Computed values

orthorhombic Y2ScRh3Ni3In3 [Imm2], -0.5% biaxial strain parallel to (010); DFT-HSE06; theoretical Eg: 0.00 eV
Ga2TeS [P-3m1], +6.75% shear strain between [1-100] and [0001]; GW (G0W0@PBEsol); theoretical Eg: 1.44 eV
LuNi4Al [F-43m]; HSE12s; theoretical Eg: 0.00 eV
orthorhombic GeS2 [Pna2_1], lattice parameters set to SiS2 values; DD-RSH-CAM; theoretical Eg: 3.86 eV; vs measured: unstrained GeS2 (amorphous, glass): optical gap = 3.2 eV (approximate)
tetragonal VMo3 [P4/mmm]; DFT-HSE06; theoretical Eg: 0.00 eV
monoclinic Ba2LaNbO6 [C2/m], [010] axis strained uniaxially by +1%; DD-RSH-CAM+SOC; theoretical Eg: 5.76 eV
MgCd5S6 [Cm], -1.2% biaxial strain in the (010) plane; DFT-HSE06; theoretical Eg: 2.44 eV
zinc-blende ZnSe [F-43m], at 0.5 gigapascals; DFT-HSE06; theoretical Eg: 2.41 eV; vs measured: ZnSe (F-43m) at ambient pressure: band gap = 2.67 eV (300 K, direct)